Calculated properties

Calculations on CaHF (F-43m) with DFT (r2SCAN) yield a mean atomic volume of 13.3 A^3/atom.
With r²SCAN+rVV10, we obtain for Tl4Te3 (No. 220) a mean atomic volume of 31.9 A^3/atom.
Calculations on Cs2MnVBr6 (No. 225) with r²SCAN+U+rVV10 yield a mean atomic volume of 30.5 A^3/atom.
With DFT (PBE), we obtain for ZrMoP (No. 189) a mean atomic volume of 16.0 A^3/atom.